At the DFT (PBEsol) level, Na substituting for Sr in Sr2Ag4GaSn3 in C222 (1 in 6) shows a substitution energy of 1.75 eV.
At the vdW-DF-cx level, strontium substituting for barium (Sr$_{\mathrm{Ba}}$) in orthorhombic BaCd$_2$ in Imma, #74 (substituted fraction x = 1/8) (remark: doubtful: it includes the strain energy of another functional's geometry) shows a substitution energy of -0.01 eV.
At the mTASK level, tetragonal Cd$_4$O$_2$SeS in I$\bar{4}$, #82 shows a mean electron mass of 0.16 m_e.
According to HSE06 hybrid DFT, Sn2Ge3C in Cm has a density of states within about 0.4 eV of the Fermi level of 0.112 states/eV per atom.